Computed values

## a-HfO2 (6.7 OH/nm²), reaction O-[C4H12NSi]* + Hf(OtBu)4 → O-Hf(OtBu)3* + [C4H12NSi]OtBu (Hf(OtBu)4 = tetrakis(tert-butoxo)hafnium) at a full inhibitor layer of bis(dimethylamino)dimethylsilane (bound by SiMe2(NMe2)2 + H* → SiC4H12N* + C2H7N; 1.7 per nm²), slab cell with a surface area of 1.19 nm²
optB88-vdW//r2SCAN+rVV10 results
remark: not checked against measurements; crowded by its periodic images; from a constrained structure, not a true saddle; one patch of a glass that a learned potential made
activation barrier (from the adsorbed state): 2.56 eV

## clean (110) surface of tungsten, reaction SiMe2(nOct)(NMe2) → SiMe2(nOct)* + NMe2* (SiMe2(nOct)(NMe2) = (dimethylamino)dimethyl(octyl)silane), slab cell with a surface area of 1.48 nm²
RPBE//r2SCAN+rVV10 results
remark: r2SCAN+rVV10 missed its lab check on barriers; a lower path may exist; crowded by its periodic images
activation barrier (from the adsorbed state): 1.15 eV
transition-state energy (relative to the separated reactants): 2.08 eV

## Si(100)-(2×1), with one OH and one H on each dimer, and every OH on the same side of the row, etch step (*Si)2(*SiH)Si(OH) + HCl(g) → (*Si)(*SiH)SiCl(OH) + *SiH (HCl breaking the Si-Si back bond), 1.18 nm² cell
HSE06-D3(BJ)//r2SCAN+rVV10 results
remark: r2SCAN+rVV10 missed its lab check on barriers; a lower path may exist
activation barrier (from the adsorbed state): 2.33 eV
transition-state energy (relative to the separated reactants): 1.79 eV
reverse barrier: 2.20 eV

## Ge(100)-(2×1):H with one H per dimer atom, reaction Ge-H* + SiH3Cl → Ge-SiH2Cl* + H2, slab cell with a surface area of 1.28 nm²
HSE06-D3(BJ)//r2SCAN+rVV10 results
remark: r2SCAN+rVV10 missed its lab check on barriers
activation barrier (from the adsorbed state): 1.91 eV
transition-state energy (relative to the separated reactants): 1.51 eV

## hydroxyl-terminated α-Al2O3(0001), 15.3 bridging OH per nm², reaction OH* + aniline → NHPh* + H2O (surface group's replacement), lateral cell area of 1.37 nm²
HSE06-D3(BJ)//r2SCAN+rVV10 results
remark: not checked against measurements; a higher saddle may lie on the way; a lower path may exist; the product isn't quite the equation's
activation barrier (from the adsorbed state): 3.00 eV
transition-state energy (relative to the separated reactants): 2.21 eV
reverse barrier (from the adsorbed products): 0.80 eV
overall barrier (largest rise from any state to a later one, desorption included): 3.37 eV

## α-cristobalite SiO2(101) with 4.9 single silanols per nm², reaction O-H* + MoOCl4 → O-MoCl4(OH)* (addition across a double bond), 1.63 nm² cell
r2SCAN+rVV10 results
remark: not checked against measurements; a higher saddle may lie on the way
activation barrier (from the adsorbed state): 1.09 eV
transition-state energy (relative to the separated reactants): 0.16 eV
reverse barrier: 0.55 eV
overall barrier (largest rise from any state to a later one): 1.09 eV

## clean Si(001)-2×1 at an in-plane strain of −3.0%, reaction N (adatom) + Si (top layer) → N (top layer) + Si (adatom) (an adatom's exchange into the top layer), lateral cell area of 2.22 nm²
RPBE//r2SCAN+rVV10 results
remark: not checked against measurements
activation barrier: 0.86 eV
reverse barrier: 0.87 eV

## β-Si3N4(0001) surface with 6.0 NH2/nm² and 6.0 NH/nm², reaction N-H* + CoCp2 → N-Co(C5H5)* + CpH (first ligand exchange), lateral cell area of 1.50 nm²
rev-vdW-DF2//r2SCAN+rVV10 results
remark: r2SCAN+rVV10 missed its lab check on barriers; a spin crossing wasn't calculated
activation barrier (from the adsorbed state): 2.00 eV
transition-state energy (relative to the separated reactants): 1.54 eV
reverse barrier (from the adsorbed products): 0.36 eV
overall barrier (largest rise from any state to a later one, desorption included): 2.14 eV

## Pt(111) + 0.9 Cl nm⁻² (terrace), etch step *PtCl2 + *Cl → PtCl3(g) (the Pt is an adatom, and takes Cl from the terrace), A = 1.07 nm² per surface cell
rev-vdW-DF2//r2SCAN+rVV10 results
remark: not checked against measurements; a higher saddle may lie on the way; its electronic state is in doubt
activation barrier: 0.51 eV
reverse barrier (from the adsorbed products): 0.52 eV

## clean TiN (100) facet, reaction Ru(EtCp)2 → C14H17Ru* + H* (by C-H scission, on the surface's metal atoms; Ru(EtCp)2 = bis(ethylcyclopentadienyl)ruthenium) at a full inhibitor layer of pivalic acid (bound by tBuCOOH → C5H9O2* + ½ H2; 3.9 per nm²), slab cell with a surface area of 1.78 nm²
optB88-vdW//r2SCAN+rVV10 results
remark: not checked against measurements; from a constrained structure, not a true saddle; its electronic state is in doubt; the reference layer relaxed to a lower form
activation barrier (from the adsorbed state): 3.16 eV

## Si0.5Ge0.5(100)-(2×1) with one H per dimer atom, etch step (*Ge)2GeF2 + HF(g) + H2O(g) → (*Ge)GeF3 + *GeH + H2O(g) (HF breaking the Ge-Ge back bond, with H2O as the proton's relay; once the site has reacted with 1 HF), A = 1.22 nm² per surface cell
r2SCAN+rVV10 results
remark: this method missed its lab check on barriers; one random arrangement of the alloy
activation barrier (from the adsorbed state): 1.71 eV
transition-state energy (relative to the separated reactants): 0.64 eV
reverse barrier (from the adsorbed products): 1.16 eV

## bare TiSi2 (C54) (001), reaction Mo(MeCp)(CO)2(NO) → Mo(MeCp)(CO)2* + NO* (Mo(MeCp)(CO)2(NO) = dicarbonyl(methylcyclopentadienyl)(nitrosyl)molybdenum), slab cell with a surface area of 1.57 nm²
RPBE//r2SCAN+rVV10 results
remark: r2SCAN+rVV10 missed its lab check on barriers; from a constrained structure, not a true saddle; the adsorbed molecule has a nearly broken bond; the slab has a lower form
activation barrier (from the adsorbed state): 0.01 eV

## GaAs(110) surface without adsorbates, reaction MoO2Cl2 → MoO2Cl* + Cl* (dissociative adsorption), lateral cell area of 1.35 nm²
RPBE//r2SCAN+rVV10 results
remark: r2SCAN+rVV10 missed its lab check on barriers
activation barrier (from the adsorbed state): 0.36 eV
transition-state energy (relative to the separated reactants): 0.24 eV
reverse barrier: 0.61 eV

## hydroxylated β-Ga2O3(010) with 5.8 terminal and 5.8 bridging OH/nm², reaction O-GaEt2* + H2O → O-GaEt(OH)* + C2H6 (co-reactant's ligand exchange; following O-H* + GaEt3 → O-GaEt2* + C2H6; the grafted Ga is bonded to one O and one OH of the surface), lateral cell area of 1.37 nm²
ωB97M-V//r2SCAN+rVV10 results
remark: r2SCAN+rVV10 missed its lab check on barriers; a higher saddle may lie on the way; a lower path may exist; the barrier may be largely the molecule's release from another site
activation barrier (from the adsorbed state): 1.56 eV
transition-state energy (relative to the separated reactants): 0.69 eV
reverse barrier (from the adsorbed products): 2.03 eV

## bare tetragonal SrTiO3(001), SrO-ended, etch step *OH + *OH → *O + H2O(g) (H2O forming from OH and a neighbouring OH; once the site has reacted with 2 HBr), 1.21 nm² cell
RPBE//r2SCAN+rVV10 results
remark: not checked against measurements; a higher saddle may lie on the way; the initial surface may have a lower form; the saddle covers only a later part of the step
activation barrier: 0.34 eV
overall barrier (largest rise from any state to a later one, desorption included): 0.93 eV

## Al(111) with 5.4 Cl per nm² on its terrace, etch step *AlCl + *Cl → AlCl2(g) (the Al is an adatom, and takes Cl from the terrace), 1.10 nm² cell
rev-vdW-DF2//r2SCAN+rVV10 results
remark: not checked against measurements; another form of the site takes a further ligand with no barrier; the saddle may be that of another motion
activation barrier: 0.00 eV
reverse barrier (from the adsorbed products): 0.42 eV

## Si32C16O48H32 model of organosilicate glass (SiCOH) in which one bridge in four is CH2, reaction Si-O + H2O → Si-OH + H-O of one molecule with one Si-O bond, for the bond with the lowest-lying transition state identified
PBE0-D3(BJ) on r2SCAN+rVV10 geometries results
remark: barely checked against measurements; the glass is a bond-switching model; probably about 0.2 eV too low, to judge by coupled cluster on molecules
activation barrier (from the molecule's lowest state beside the bond): 1.32 eV

## α-AlF3(01-12) at its sixfold-coordinated site, ligand transfer F* + AlCl(CH3)2 → Cl* + AlF(CH3)2, which hands Cl to a top Al atom (originally bonded to 6 F), A = 1.92 nm² per surface cell
r2SCAN+rVV10 results
remark: this method missed its lab check on barriers; a higher saddle may lie on the way; a lower path may exist
activation barrier (from the adsorbed state): 1.28 eV
transition-state energy (relative to the separated reactants): -0.95 eV
reverse barrier (from the adsorbed products): 1.79 eV
overall barrier (largest rise from any state to a later one, desorption included): 2.87 eV

## bare Cu(111), reaction EtSH → SEt* + H* (dissociative adsorption), 0.88 nm² cell
rev-vdW-DF2//r2SCAN+rVV10 results
remark: r2SCAN+rVV10 missed its lab check on barriers
activation barrier (from the adsorbed state): 0.44 eV
transition-state energy (relative to the separated reactants): -0.29 eV
reverse barrier: 0.86 eV
overall barrier (largest rise from any state to a later one): 0.44 eV

## glassy TiO2, reaction Ti-O + NH3 → Ti-NH2 + H-O of one molecule with one Ti-O bond, for the bond with the lowest-lying transition state identified
rev-vdW-DF2 on r2SCAN+rVV10 geometries results
remark: barely checked against measurements; a learned potential made the glass; probably about 0.2 eV too low, to judge by coupled cluster on molecules; the search is unsure in glasses with a metal; the attacked bond doesn't fully break
activation barrier (from the molecule's lowest state beside the bond): 1.10 eV

## bare Co(0001), reaction MoCl5 → MoCl5* (between the inhibitors) at a full inhibitor layer of acetylacetone (enol) (bound by Hacac → C5H7O2* + ½ H2; 2.7 per nm²), 1.47 nm² cell
rev-vdW-DF2//r2SCAN+rVV10 results
remark: not checked against measurements; the adsorbed precursor is ionized, so this holds only at about one per cell; the inhibitors move aside, over an unknown barrier; the top may be a constrained point on the way into the layer
activation barrier (from the adsorbed state): 1.55 eV

## bare silver (111) facet, etch step NF3(g) → F (on 3 Ag) + NF2 (near the surface, with no covalent bond to it) (NF3 breaking its N-F bond), A = 1.15 nm² per surface cell
RPBE//r2SCAN+rVV10 results
remark: not checked against measurements; a structure isn't fully relaxed; the path was followed in a higher electronic state
activation barrier (from the adsorbed state): 0.20 eV
transition-state energy (relative to the separated reactants): 0.36 eV
reverse barrier: 0.86 eV
overall barrier (largest rise from any state to a later one): 0.36 eV

## otherwise clean Al0.25Ga0.75N(10-10) surface, reaction Mg(C5H5)2(g) + NH2* → NH(MgC5H5)* + C5H6(g) (exchange with a surface group; the two bonds swap partners) at a surface Ga atom, N-H at a neighbouring site, 1.29 nm² periodic surface cell
rev-vdW-DF2//r2SCAN+rVV10 results
remark: not checked against measurements; a higher saddle may lie on the way; crowded by its periodic images; one random arrangement of the alloy; the saddle covers only a later part of the step
activation barrier (from the start of the path): 1.56 eV
transition-state energy (relative to the separated reactants): -1.67 eV
reverse barrier (from the adsorbed products): 0.63 eV

## clean Si0.75Ge0.25(001)-(2×1) surface, pseudomorphically strained to Si (−1.0% strain), reaction AsH3(g) → AsH2* + H* (dissociative adsorption; AsH2 goes to the Si atom and H to the Ge atom) at the two atoms of one dimer (bare Si and bare Ge), lateral cell area of 2.36 nm²
r2SCAN+rVV10 results
remark: this method missed its lab check on barriers; one random arrangement of the alloy
activation barrier (from the adsorbed state): 0.71 eV
transition-state energy (relative to the separated reactants): -0.30 eV
reverse barrier: 1.72 eV

## otherwise H-covered Ge(001)-2×1, reaction PH3(g) → PH2* + H* (dissociative adsorption; PH2 goes to the Ge atom and H to the Sn atom) at the two atoms of one dimer (bare Ge and bare Sn), 2.56 nm² cell
HSE06-D3(BJ)//r2SCAN+rVV10 results
remark: r2SCAN+rVV10 missed its lab check on barriers
activation barrier (from the adsorbed state): 1.11 eV
transition-state energy (relative to the separated reactants): -0.01 eV
reverse barrier: 1.42 eV

## HfF4 in the amorphous phase, ligand transfer F* + HCl → Cl* + HF, which hands Cl to a top Hf atom (originally bonded to 6 F), A = 1.39 nm² per surface cell
ωB97M-V//r2SCAN+rVV10 results
remark: r2SCAN+rVV10 missed its lab check on barriers; one site of one small amorphous model
activation barrier (from the adsorbed state): 0.41 eV
transition-state energy (relative to the separated reactants): -0.09 eV
reverse barrier (from the adsorbed products): 0.31 eV
overall barrier (largest rise from any state to a later one, desorption included): 0.68 eV

## Nb(110) with 3.3 F per nm² on its terrace, etch step *NbF2 + *F → NbF3(g) (the Nb is an adatom, and takes F from the terrace), 1.23 nm² cell
rev-vdW-DF2//r2SCAN+rVV10 results
remark: not checked against measurements
activation barrier: 0.67 eV
reverse barrier (from the adsorbed products): 0.12 eV